DFT results

compound & space group & system & functional & result \\
\hline
N$_{2}$O$_{5}$Zr$_{4}$ & I4cm & - & Boltzmann equation in r2SCAN & off-diagonal share of the lattice thermal conductivity at 300 K from r2SCAN Boltzmann transport 16.40 %; anisotropy factor κ$_{lat}$(max)/κ$_{lat}$(min) at T = 300 K from the BTE with the r2SCAN meta-GGA 1.08; lowest directional κ$_{L}$ at 300 K (r2SCAN) 6.60 W/mK; ⟨Γ/ω⟩ (phonon BTE, r2SCAN, 300 K) 2.70 %; BTE-calculated mean phonon thermal conductivity κ$_{ph}$ at 300 K using the r²SCAN functional 6.75 W/mK \\
AsHgSb & R3m & - & r2SCAN+rVV10 & magnetization M 0.00 μ_B/atom \\
Ba2ZnMoO6 & Fm-3m & temperature: 900, bands: hse06, carriers: electrons, doping: 19 & strained cells' stresses (r2SCAN+U) & P-wave modulus M as provided to AMSET 225 GPa \\
Li4Mg2GaAl & P-4m2 & species: O2 & DFT-r2SCAN & energy released on O$_{2}$ uptake 11.88 eV per molecule; first-step gravimetric O$_{2}$ capacity 18.5 % \\
AlGaGeN$_{4}$Zn & I$\bar{4}$ & temperature: 600, bands: hse06, doping: 21 & Boltzmann transport at a constant relaxation time (r2SCAN's bands fitted to HSE06's, with spin-orbit coupling) & peak thermoelectric power factor (PF) for holes along the most favourable axis at 600 K with a constant relaxation time of 10 fs 76.9 μW/(cm K²); best-to-worst-axis S²σ ratio at 600 K, at the hole concentration that maximizes the best-axis S²σ 1.0 \\
CNb$_{3}$ & Pmmn & - & DFT-r2SCAN & calculated bandgap 0.00 eV \\
BiLa$_{2}$NaSSe & R3m & - & DFT-HSE06 & calculated direct band gap 1.68 eV \\
F$_{21}$Hf$_{3}$LuZn$_{3}$ & Cmc2$_{1}$ & - & PBE0 & formation energy -3.54 eV/atom \\